First-principles data

compound & space group & case & functional & result \\
\hline
Zr$_2$NbTe$_6$ & #12 & - & rVV10 & calculated band gap 0.00 eV \\
(100) SrCuNiF$_6$ surface & #5 & 10.8 Å film & HSE06 & electron affinity 4.13 eV \\
Ta$_3$N$_5$ & #63 & tin incorporated on the tantalum sublattice (Sn$_\text{Ta}$) (site 2 of 2), 16.7% Sn & HSE06 & calculated widest gap near the Fermi level 2.276 eV; calculated gap between filled and empty levels 0.000 eV \\
AuAg$_5$Zn$_6$ & #12 & - & SG4 & density of states within about 0.4 eV of the Fermi level 0.243 states/eV per atom \\